Computed values

crystal & space group & system & functional & result \\
\hline
ZnBe$_3$Se$_4$ & P$\bar{4}$3m, No. 215 & carriers: holes & a model fitted to full electron-phonon transport (PBEsol, on bands fitted to HSE06's, with spin-orbit coupling) & peak directionally averaged thermoelectric power factor for holes, predicted by a model fit to full matrix elements 15 μW/(cm K²) \\
BiS$_2$ (bismuth disulfide) & C2/m, No. 12 & - & r2SCAN+rVV10 & r2SCAN Boltzmann-transport lattice thermal conductivity κ$_l$ along the best-conducting direction at 300 K 2.47 W m⁻¹ K⁻¹ \\
MgZn2Al2Ge2 & P-3m1 & - & PBEsol, from the Fermi surface & ⟨ħω_p⟩ 4.28 eV \\
Zr5Al3 & P-3m1 & spin-orbit: if heavy & r2SCAN & Allen-Dynes logarithmic average frequency ω$_{ln}$ (r2SCAN, any SOC correction included) 15.6 meV; r2SCAN London penetration depth λ$_L$ in the clean limit, including any SOC correction 100 nm; ξ$_{clean}$ 130 nm; r2SCAN pairing gap variation over the Fermi surface, with spin-orbit correction if any 34 %; λ × mean-squared phonon energy from r2SCAN (SOC correction included, if any) 174 meV² \\